Task: estimate the r²SCAN result for hexagonal PdSmSb in P6_3/mmc.
Answer: average atomic basin volume of samarium from Bader analysis 19.3 Å³, average atomic basin volume of palladium from Bader analysis 23.0 Å³ and average atomic basin volume of antimony from Bader analysis 28.8 Å³

Q: What does r²SCAN give for tetragonal GaAg2SrGe in I4mm?
A: The average atomic basin volume of strontium from Bader analysis is 19.4 Å³, the average atomic basin volume of silver from Bader analysis is 22.4 Å³, the average atomic basin volume of gallium from Bader analysis is 20.2 Å³ and the average atomic basin volume of germanium from Bader analysis is 23.7 Å³.

Q: What does r²SCAN+rVV10 give for monoclinic ZrCe2Cs3S6 in C2/m?
A: The average atomic basin volume of cesium from Bader analysis is 35.4 Å³, the average atomic basin volume of cerium from Bader analysis is 20.9 Å³, the average atomic basin volume of zirconium from Bader analysis is 13.7 Å³ and the average atomic basin volume of sulfur from Bader analysis is 31.3 Å³.

Q: What does r²SCAN give for Tl2VTe3O12 in R-3m?
A: The average atomic basin volume of thallium from Bader analysis is 30.4 Å³, the average atomic basin volume of vanadium from Bader analysis is 6.7 Å³, the average atomic basin volume of tellurium from Bader analysis is 8.5 Å³ and the average atomic basin volume of oxygen from Bader analysis is 13.5 Å³.

Task: estimate the r²SCAN result for hexagonal Bi2MoZr6 in P-62m.
Answer: average atomic basin volume of zirconium from Bader analysis 18.7 Å³, average atomic basin volume of molybdenum from Bader analysis 28.2 Å³ and average atomic basin volume of bismuth from Bader analysis 32.7 Å³

Q: What does r²SCAN give for tetragonal Co4YCaGe4 in P4/mmm?
A: The average atomic basin volume of calcium from Bader analysis is 13.0 Å³, the average atomic basin volume of yttrium from Bader analysis is 15.0 Å³, the average atomic basin volume of cobalt from Bader analysis is 13.9 Å³ and the average atomic basin volume of germanium from Bader analysis is 18.8 Å³.

Q: What does r²SCAN give for cubic AuPdMgY in F-43m?
A: The average atomic basin volume of yttrium from Bader analysis is 14.5 Å³, the average atomic basin volume of magnesium from Bader analysis is 6.5 Å³, the average atomic basin volume of palladium from Bader analysis is 27.3 Å³ and the average atomic basin volume of gold from Bader analysis is 30.7 Å³.

Task: estimate the r²SCAN result for monoclinic GaNaRb2O3 in C2/m.
Answer: average atomic basin volume of rubidium from Bader analysis 24.1 Å³, average atomic basin volume of sodium from Bader analysis 9.0 Å³, average atomic basin volume of gallium from Bader analysis 9.3 Å³ and average atomic basin volume of oxygen from Bader analysis 18.4 Å³

Q: What does r²SCAN+U give for Ce6AmO12 in R-3?
A: The average atomic basin volume of cerium from Bader analysis is 17.0 Å³, the average atomic basin volume of americium from Bader analysis is 18.0 Å³ and the average atomic basin volume of oxygen from Bader analysis is 14.6 Å³.

Task: estimate the r²SCAN+rVV10 result for SrZrSb2 in R3m.
Answer: average atomic basin volume of strontium from Bader analysis 21.1 Å³, average atomic basin volume of zirconium from Bader analysis 16.6 Å³ and average atomic basin volume of antimony from Bader analysis 41.8 Å³

Q: What does r²SCAN+rVV10 give for Ba2Rh3Bi5 in Ibam?
A: The average atomic basin volume of barium from Bader analysis is 26.8 Å³, the average atomic basin volume of rhodium from Bader analysis is 23.3 Å³ and the average atomic basin volume of bismuth from Bader analysis is 28.7 Å³.

Task: estimate the r²SCAN result for AgSbSe2F6 in C2/c.
Answer: average atomic basin volume of silver from Bader analysis 21.2 Å³, average atomic basin volume of antimony from Bader analysis 8.2 Å³, average atomic basin volume of selenium from Bader analysis 28.4 Å³ and average atomic basin volume of fluorine from Bader analysis 16.0 Å³

Q: What does r²SCAN give for tetragonal MoNb2Ta in I4/mmm?
A: The average atomic basin volume of tantalum from Bader analysis is 17.5 Å³, the average atomic basin volume of niobium from Bader analysis is 16.8 Å³ and the average atomic basin volume of molybdenum from Bader analysis is 18.3 Å³.

Task: estimate the r²SCAN result for monoclinic Zn4O9P2 in P2_1.
Answer: average atomic basin volume of zinc from Bader analysis 9.9 Å³, average atomic basin volume of phosphorus from Bader analysis 2.7 Å³ and average atomic basin volume of oxygen from Bader analysis 13.4 Å³

Task: estimate the r²SCAN+rVV10 result for tetragonal Bi5InSr8 in I-4.
Answer: average atomic basin volume of strontium from Bader analysis 22.4 Å³, average atomic basin volume of indium from Bader analysis 54.1 Å³ and average atomic basin volume of bismuth from Bader analysis 57.5 Å³

Q: What does r²SCAN give for monoclinic Cr2Sb3 in C2/m?
A: The average atomic basin volume of chromium from Bader analysis is 13.4 Å³ and the average atomic basin volume of antimony from Bader analysis is 29.7 Å³.